Crystal  Space group  Case  Functional  Remark  Result
rhombohedral Co3FeNi4  R3m  -  DFT (r2SCAN)  -  average volume per atom 10.8 Å³ per atom
tetragonal Au2IrSc  P4/mmm  -  DFT-LDA  -  density of states within about 0.4 eV of the Fermi energy 0.189 states/eV per atom
rhombohedral Pb5STe4  R-3m  (11-20) surface plane, 4.5 Å film  rSCAN  -  valence band maximum below the vacuum level 4.94 eV
tetragonal IrNdSi3  I4mm  -  SOGGA  -  density of states within about 0.4 eV of the Fermi energy 1.310 states/eV per atom; spin polarization near EF 78.01 %; largest atomic spin magnetic moment 2.973 Bohr magnetons
monoclinic Al5Sb3Te3  Pm  P_Te center (2-fold site), 1 in 9  hybrid DFT (HSE06)  -  computed max. energy gap near EF 1.228 eV; computed gap between the highest occupied and lowest unoccupied levels 1.228 eV; net μ_spin per cell 1 Bohr magnetons; largest atomic spin magnetic moment 0.430 Bohr magnetons
tetragonal CuHf4Rh  P4/mmm  -  WC  doubtful: it includes the strain energy of another functional's geometry  formation energy from the elements -0.38 eV per atom
La4SnSb2  I-42d  neutral Sb vacancy, 28-atom cell, from the pure elements  PET-OMAD-S (machine-learned potential)  -  defect formation energy 2.91 eV
orthorhombic MoNbS8V2  Imm2  Ti_V center, 1 in 4  HSE06+D3(BJ)  doubtful: it includes the strain energy of another functional's geometry  energy of substitution -0.88 eV
monoclinic HfS2Te2V  P2/m  2D form, 2 layers  rev-vdW-DF2  -  E_vac − EF 5.26 eV
RhCoZnGa  F-43m  Hg substituting for Ga, 1 in 8  BEEF-vdW  -  density of states within about 0.4 eV of the Fermi energy 0.771 states/eV per atom
orthorhombic Ag2Al2Co  Fmmm  -  EAM (force field)  -  average volume per atom 15.7 Å³ per atom
monoclinic N3Sc2Zr2  C2/m  -  SOGGA  -  computed band gap 0.00 eV
SnGeTe2  -  sheet  DFT (r2SCAN)  doubtful  E_vac − E_CBM 3.17 eV
HfZrTi2N4  R-3m  (11-20) surface, 6.2 Å film  hybrid DFT (HSE06)  doubtful: it includes the strain energy of another functional's geometry  specific surface energy 2.90 J/m²
rhombohedral Cl6CsInK2  R3  Sr_K center (site 2 of 2), 1 in 6  mTASK  -  net μ_spin per cell 1 Bohr magnetons; largest atomic spin magnetic moment 0.450 Bohr magnetons
tetragonal tantalum diarsenide (TaAs2)  I4/mmm  (110) surface plane, 9.6 Å film  DFT (r2SCAN)  -  E_vac − EF 4.25 eV